{"compound": "InIr8Y3", "space_group": "R3m", "method": "r2SCAN", "states at the Fermi level per eV per atom of its element (Y 4d)": 0.45, "states at the Fermi level per eV per atom of its element (Ir 5d)": 1.11, "states at the Fermi level per eV per atom of its element (In 5s)": 0.35, "states at the Fermi level per eV per atom of its element (In 5p)": 0.16}
{"compound": "PtInGa3", "space_group": "P21/m", "method": "r2SCAN", "field gradient Vzz (In) [×10²¹ V/m²]": 12.4, "field gradient's asymmetry (In)": 0.74, "quadrupole coupling size (In) [MHz]": 231, "highest NQR line (In) [MHz]": 36.7}
{"compound": "V2TiB2", "space_group": "P4/mbm", "method": "r2SCAN", "mean interband ε2 from 800 to 2500 nm": 27}
{"compound": "Zr2TiSn", "space_group": "P4/mmm", "method": "r2SCAN", "electrons per atom (filled shells, Sn 5p)": 3.2, "band centre from the Fermi level (filled shells, Sn 5p) [eV]": -3.00}
{"compound": "SnSr2S3F2", "space_group": "Pnma", "system": "Mössbauer hyperfine parameters of 119Sn", "method": "r2SCAN", "isomer shift against CaSnO3 or SnO2 (Sn) [mm/s]": 1.36, "quadrupole splitting (Sn) [mm/s]": 1.51, "field gradient Vzz (Sn) [×10²¹ V/m²]": -17.9, "field gradient's asymmetry (Sn)": 0.30}
{"compound": "Sn3B3O7F", "space_group": "Pna21", "method": "r2SCAN", "elastic constant (C44) [GPa]": 19.3, "elastic constant (C55) [GPa]": 12.7, "elastic constant (C66) [GPa]": 13.4}
{"compound": "Sn4Sr4Ba3", "space_group": "Immm", "method": "r2SCAN", "electron density of states mass [m_e]": 1.1, "effective density of conduction states at 300 K [per cm³]": 2.7e+19, "distance to the next conduction band [eV]": 0.59, "hole mass [m_e]": 1.3, "hole density of states mass [m_e]": 1.4, "effective density of valence states at 300 K [per cm³]": 4.3e+19}
{"compound": "Bi3La8Te4Se", "space_group": "R-3m", "method": "r2SCAN+rVV10", "unscreened plasma energy of free electrons [eV]": 3.00, "least unscreened plasma energy over polarisations [eV]": 2.94, "lowest plasmon [eV]": 1.31, "width of clear window above plasmon [eV]": 0.00, "sunlight absorbed by an opaque piece [%]": 61, "daylight through a 10 nm film [%]": 54}